formula; space group; case; functional; remark; result; experimental value
orthorhombic ZrGeO4; Cmmm, #65; -; DFT-HSE06; -; calculated Eg (direct) 3.131 eV; -
tetragonal MgIn2SnN4; I-42m, #121; keeping the MgGa2SnN4 lattice; GW (G0W0 from r2SCAN); -; calculated Eg (direct) 1.907 eV; -
rhombohedral KNbO3; R3m, #160; +4.5% strain along the [11-20] axis, no transverse cell relaxation; BLYP; -; "energy relative to the unstrained structure 14.20 meV atom⁻¹; applied uniaxial stress (σ > 0 for tension) 6.431 GPa"; -
TiGeO4; I-4m2; -; HISS; -; lowest q = 0 optical phonon frequency ν_opt (minus sign if imaginary) 205.8 cm-1; -
trigonal RbInGeBr6; P312, #149; -; LAK; doubtful: it relaxed to a cell whose proportions differ from the given one's by over 8%; mean atomic volume 36.6 A^3/atom; -
cubic Nb6BiSb; Pm-3, #200; -; MS1; -; "electronic DOS in a window of about ±0.4 eV centered on the Fermi energy 0.640 states/eV per atom; mixing enthalpy with respect to Pm-3n Nb3Sb and Pm-3n Nb3Bi 2.750 meV atom⁻¹"; -
orthorhombic Al5Ge; Cmmm, #65; -; DFT-PBEsol; -; "lowest q = 0 optical phonon frequency ν_opt (minus sign if imaginary) 60.34 cm-1; electron-phonon coupling constant λ 0.761; mean free path le of conduction electrons at 300 K 9.801 nm"; -
monoclinic Be2Si2Bi3Sb; C2, #5; -; DFT-r2SCAN; -; electron band mass 0.16 mₑ; -
orthorhombic HfZrO4; Pmn21, #31; -; TM; -; mixing enthalpy with respect to Pnma HfO2 and Pnma ZrO2 1.208 meV atom⁻¹; -
trigonal Si3C; P3m1, #156; at p = 12 GPa; DFT-r2SCAN; doubtful: the cell's symmetry or starting geometry may have kept it from a lower structure; "a 3.000 Å; unit-cell edge length c 19.32 Å; crystallographic density Dx 3.184 g/cc; average nearest-neighbor distance 1.976 Å; minimum first-shell coordination distance d_min of C 1.831 Å; longest C–neighbour distance in the first coordination sphere 1.885 Å"; -
hcp Ni; -; -; DFT-HSE06; doubtful: the cell isn't fully relaxed; calculated VBM–CBM gap 0.00 eV; Ni (Fm-3m): band gap = 0 eV (a metal, no gap)
tetragonal ScZnPO; P4/nmm, #129; -; LAK; -; harmonic average of the effective mass of holes over crystal directions 0.446 mₑ; -
AlGa2NAs2; Imm2; +1.5% uniaxial strain along [100]; DFT (LDA); -; mean atomic volume 17.8 A^3/atom; -
tetragonal IrNiIn4; P4/mmm, #123; -; PET-OMat-S (machine-learned potential); -; "elastic tensor component C44 24.29 GPa; νH 0.363; longitudinal sound velocity vl (polycrystalline) 3.626 km/s; transverse sound velocity vt of the polycrystalline aggregate 1.681 km/s; Debye temperature ΘD from the average sound velocity 203.5 K"; -
monoclinic BaSeI; C2/m, #12; -; GW (G0W0 from PBEsol); -; calculated VBM–CBM gap 2.22 eV; -
cubic CdSe; F-43m, #216; ε_[110] = +2%, uniaxial; PBEsol on HSE06 bands + spin-orbit coupling; -; "orientation-averaged electron mobility at 300 K 761.3 cm²/Vs; longitudinal electron mobility (parallel to stress, 300 K) 765.3 cm²/Vs; electron mobility μe at 300 K averaged over directions normal to the stress axis 759.3 cm²/Vs; one-third of the trace of the hole mobility tensor at 300 K 52.75 cm²/Vs; hole mobility along the stress direction at 300 K 38.14 cm²/Vs; 300 K mobility of holes averaged over directions perpendicular to the stress 60.06 cm²/Vs"; "unstrained CdSe (zincblende, F-43m): hole mobility = 10 cm²/(V s) (intrinsic); unstrained CdSe (β, F-43m): electron mobility = 500 cm²/(V s) (single crystal, 300 K, largest measured, nearly pure)"